First-principles data

r2SCAN on HSE06 geometries gives the copper–lutetium complex (Cuᵢ–Lu_Hf) in baddeleyite-type HfO₂ (charge +1, spin 1/2, about C1 symmetry, nucleus: Cu with 4 O at 1.90 to 1.92 Å and 2 Hf at 2.55 Å, part of the defect and with the most spin) (remark: not checked against measurements) a quadrupole coupling eQVzz/h of ⁶³Cu of 8.48 MHz.
DD-PBE0 on HSE06 geometries gives the copper–tin complex (Cuᵢ–Sn_Si) in Si (charge 0, spin 1/2, about C2v symmetry, nucleus: Cu with 9 Si at 2.44 to 2.79 Å and 1 Sn at 2.77 Å, part of the defect and with the most spin) (remark: not checked against measurements; probably depends on the cell's size) a quadrupole coupling eQVzz/h of ⁶³Cu of 4.10 MHz.